{"compound": "(0001) nickel selenide surface", "space_group": "P6_3/m", "system": "slab thickness = 5.6 Å", "method": "PBEsol", "mean density of states in a window of roughly ±0.2 eV centred on EF [states/eV per atom]": 1.175}
{"compound": "AuNbS3", "space_group": "Cmcm", "method": "TPSS", "mean density of states in a window of roughly ±0.4 eV centred on EF [states/eV per atom]": 0.083}
{"compound": "Ca2MgAu", "space_group": "P4/mmm", "method": "r2SCAN+SOC", "mean density of states in a window of roughly ±0.4 eV centred on EF [states/eV per atom]": 0.634}
{"compound": "Ba4Au3Al", "space_group": "Pmm2", "system": "neutral O in an interstitial position (O_{i}), 32-site supercell", "method": "PBEsol", "mean density of states in a window of roughly ±0.4 eV centred on EF [states/eV per atom]": 0.726}
{"compound": "Fe2Ir5Ni2", "system": "(001) film, about 11 Å thick (on the ordered crystal's own axes), with Mn for the outermost Fe", "method": "PBEsol", "net spin moment [Bohr magnetons per atom]": 0.65}
{"compound": "Pb7S3Se3Te", "space_group": "Cm", "system": "neutral Te antisite on the Pb site (Te_{Pb}) (site 3 of 7), 42-site supercell", "method": "EV93", "computed maximum bandgap in the neighbourhood of the Fermi energy [eV]": 0.541, "computed HOMO-LUMO gap [eV]": 0.541}
{"compound": "Sr2AuAl7", "space_group": "P4mm", "system": "neutral Au self-interstitial (Au_{i}), pure-element reservoirs, 40-atom supercell", "method": "HSE06", "remark": "doubtful: it includes the strain energy of another functional's geometry", "energy of formation [eV]": 1.22}
{"compound": "Mg6Bi2N", "space_group": "Fm-3m", "system": "(111) surface, 5.2 Å film", "method": "mTASK", "mean density of states in a window of roughly ±0.2 eV centred on EF [states/eV per atom]": 0.352}
{"compound": "(11-20) SrIn2P2 surface", "space_group": "R-3m", "system": "slab thickness = 8.2 Å", "method": "HSEsol", "ionisation energy [eV]": 3.83}
{"compound": "Ag6Cu5Al", "space_group": "Amm2", "system": "neutral Ag vacancy (V_{Ag}) (next to 8 Ag, 2 Al and 2 Cu), 36-site supercell", "method": "r2SCAN", "average outward relaxation of the first-neighbor shell around the defect [Å]": -0.047, "largest atomic shift in the host crystal [Å]": 0.151}
{"compound": "Ba3MgAg2", "space_group": "P4/mmm", "system": "Au on the Ag site (Au_{Ag}), 1 out of 8", "method": "r2SCAN+SOC", "substitution energy E_sub [eV]": -1.05}
{"compound": "Y2ScTe2", "space_group": "P4/mbm", "system": "(100) surface, 12.0 Å film", "method": "HSE12s", "work function Φ [eV]": 3.49}
{"compound": "Sc4Ir7Ge6", "space_group": "Im-3m", "system": "Ti substituting for Sc, 1 in 8", "method": "r2SCAN", "substitution energy E_sub [eV]": 1.22}
{"compound": "ordered SrTe0.5S0.5", "space_group": "P4/mmm", "method": "MACE-MPA-0 (machine-learned potential)", "volume [Å^3/atom]": 33.2}
{"compound": "Cs2AgBiI2Br4", "space_group": "I4/mmm", "method": "PET-MAD-S 1.6 (machine-learned potential)", "volume [Å^3/atom]": 39.1}
{"compound": "Hf3Si2", "space_group": "P4/mbm", "system": "Nb on the Hf site (Nb_{Hf}) (6-fold site), doped with 8.33% niobium", "method": "HISS", "mean density of states in a window of roughly ±0.4 eV centred on EF [states/eV per atom]": 0.427}